First-principles data

A neutral vacancy on the tellurium sublattice (site 7 of 7) in CdHg6Te7 in Cm, No. 8 (42-atom supercell) was studied in MS0, where its calculated ε(lowest unoccupied) − ε(highest occupied) equals 0.000 eV.

Within r2SCAN meta-GGA, Ba2SrAl2As4 in C2/m, No. 12 is found to have a m_e* of 0.32 mₑ.

Within r2SCAN+rVV10, strontium mononitride in C2/m, No. 12 is found to have a formation energy per atom of -0.71 eV atom⁻¹.

A film with its surfaces parallel to the (101) planes of Ta4PtNi (~8 Å thick) was studied in DFT (PBEsol), where its WF equals 4.45 eV.

Within SG4, the (110) CaAg2TeSe4 surface in Imma, No. 74 (t_film = 14.1 Å) is found to have a mean density of states in a window of roughly ±0.2 eV centred on E_F of 0.182 states/eV per atom.

A germanium dopant on a phosphorus site in KZnP in P63/mmc, No. 194 (1/8 substitution) was studied in RS-DDH (remark: doubtful), where its calculated largest energy gap near the Fermi level equals 0.909 eV, its net spin magnetic moment per cell equals 0.000 μB and its maximum local spin moment equals 0.000 μB.

the (110) ScAg4 surface in I4/m, No. 87 (t_film = 4.6 Å) was studied in MVS, where its WF equals 3.95 eV.

Within HISS, the (100) Ba2MgS2I2 surface in I4/mmm, No. 139 (t_film = 7.4 Å) is found to have an electron affinity of 2.12 eV.

Na substituting for Mg in MgPd3O6 in Cmmm (1 in 4) was studied in vdW-DF-C09 (remark: doubtful: it includes the strain energy of another functional's geometry), where its substitution energy equals 3.36 eV.

Within DFT-LDA, a neutral Co-on-Sn antisite in Zr3CoAl3Sn2 in P31m (27-atom cell) (remark: doubtful: the cells may be in different spin or electronic states, so their differences needn't come from the stated change) is found to have a mean density of states in a window of roughly ±0.4 eV centred on E_F of 0.655 states/eV per atom.

Within r2SCAN meta-GGA, a neutral Pt-on-Pd antisite in CaPt3PdB in P6/mmm (36-atom cell) is found to have a mean outward relaxation of the nearest neighbours around the defect of -0.015 Å and a maximum displacement of a host atom from its unrelaxed position of 0.064 Å.

The (11-20) surface of RhCo3Pt in R3m (7.8 Å film) was studied in r2SCAN meta-GGA, where its net spin moment equals 1.44 Bohr magnetons per atom.

Within r2SCAN+D4, MgAg2SiTe2S2 in C2, No. 5 is found to have a m_e* of 0.20 mₑ.

An indium dopant on a tin site in Ba3HfSn2O9 in P-3m1, No. 164 (1/6 substitution) was studied in vdW-DF-cx (remark: doubtful), where its net spin magnetic moment per cell equals 0.915 μB.

Within N12, the (010) Ta4TiC5 surface in Immm, No. 71 (t_film = 8.8 Å) is found to have a WF of 3.29 eV.

Within r2SCAN meta-GGA, neutral antisite copper on the tin sublattice (5-fold site) in Au2CuSn4 in C2/m, No. 12 (relative to the pure elements, supercell of 28 atoms) is found to have a ΔE_f of 1.09 eV.

Zr2CoNiGe2 in Pmc21 was studied in PET-OMat-S (machine-learned potential), where its mean atomic volume equals 15.7 Å^3/atom.

the (001) ferrous niobate surface in C2/m, No. 12 (t_film = 6.0 Å) was studied in LDA+U, where its electron affinity equals 2.98 eV.

the (100) Fe2TlS2 surface in I4/mmm, No. 139 (t_film = 3.6 Å) was studied in BEEF-vdW (remark: doubtful), where its mean density of states in a window of roughly ±0.2 eV centred on E_F equals 0.855 states/eV per atom.

Neutral antisite niobium on the tungsten sublattice in NbWMn4 in F-43m, No. 216 (relative to the pure elements, supercell of 24 atoms) was studied in r2SCAN meta-GGA, where its ΔE_f equals -0.57 eV.

Within r2SCAN meta-GGA, Ag5Cu in Cm, No. 8 is found to have a mean atomic volume of 16.4 Å^3/atom.

Within r2SCAN meta-GGA, an arsenic dopant on a tellurium site (site 2 of 2) in Pt2SSe2Te in Pm, No. 6 (1/4 substitution) is found to have a mean density of states in a window of roughly ±0.4 eV centred on E_F of 0.196 states/eV per atom.

Within r2SCAN meta-GGA, a chlorine dopant on a tellurium site (site 2 of 2) in Sn2AsTe in P-3m1, No. 164 (1/9 substitution) is found to have a lattice parameter a of 4.209 Å, a lattice constant c of 21.86 Å, an average distance from the dopant site to its 6 nearest neighbors of 3.205 Å and a lattice volume change on a per-atom basis of 0.849 %.

Within DFT (PBEsol), SbGaS2Te in Cc, No. 9 is found to have a separation of the closest pair of atoms of 2.262 Å.

An aluminum dopant on an iron site in CoFe in P-6m2, No. 187 (1/18 substitution) was studied in PBEsol+DMFT, where its largest persistent d-electron local moment in the paramagnet equals 1.665 μB and its largest instantaneous d-shell magnetic moment equals 2.335 μB.

Within DFT (PBEsol), a neutral P-on-As antisite (site 1 of 2) in Sc6As3PS2 in C2/m (36-atom cell) is found to have a mean density of states in a window of roughly ±0.4 eV centred on E_F of 0.298 states/eV per atom.

Within vdW-DF3-opt2, neutral antisite gold on the palladium sublattice (4-fold site) in La2Pd3AuP4 in P-4m2, No. 115 (40-atom supercell) is found to have a mean density of states in a window of roughly ±0.4 eV centred on E_F of 0.343 states/eV per atom.

Within vdW-DF3-opt1, dimagnesium silicate in Cmc21, No. 36 is found to have a calculated largest energy gap near the Fermi level of 4.915 eV and a calculated ε(lowest unoccupied) − ε(highest occupied) of 4.915 eV. As measured, Mg2SiO4 (forsterite, Pnma) has a band gap of 8.8 eV (298 K, approximate value).

the (11-20) Ti3NbC2N2 surface in R3m, No. 160 (t_film = 7.6 Å) was studied in r2SCAN meta-GGA, where its mean NN distance equals 2.046 Å, its slab thickness between the outermost nuclei equals 6.287 Å and its separation of the closest pair of atoms equals 1.939 Å.

Y3Si2 in P4/mbm was studied in MS-PBEl, where its mean density of states in a window of roughly ±0.4 eV centred on E_F equals 0.755 states/eV per atom.

FeCo5 in Cmmm, No. 65 was studied in r2SCAN meta-GGA, where its mean atomic volume equals 11.0 Å^3/atom.

Neutral antisite tantalum on the tellurium sublattice (site 2 of 3) in TaW3S5Te3 in Pm, No. 6 (relative to the pure elements, supercell of 24 atoms) was studied in r2SCAN+SOC (remark: doubtful: it includes the strain energy of another functional's geometry), where its ΔE_f equals 2.82 eV.